Calculated properties

Crystal; Space group; Case; Theory; Remark; ¹⁷O A-tensor eigenvalue of smallest magnitude [MHz]; Oxygen-17 hyperfine interaction tensor eigenvalue with the middle absolute value [MHz]; Oxygen-17 hyperfine interaction tensor eigenvalue farthest from zero [MHz]; Core-polarization contribution to the ¹⁷O isotropic hyperfine coupling constant [MHz]
alpha-quartz silica; P3221; Au_Si defect, charge 0, spin 1/2, about C1 symmetry, nucleus: O with 1 Si at 1.61 Å and 1 Au at 1.92 Å, part of the defect, 2.64 Å from the atom with the most spin; HSE06; -; 0.94; -1.28; -5.73; 0.79
m-hafnium oxide; -; W_i defect, charge -3, spin 1/2, about C1 symmetry, nucleus: O with 4 Hf at 2.11 to 2.26 Å, 3.64 Å from the atom with the most spin; HSE06; this charge is never the stable one; -7.46; -7.58; -15.8; 1.73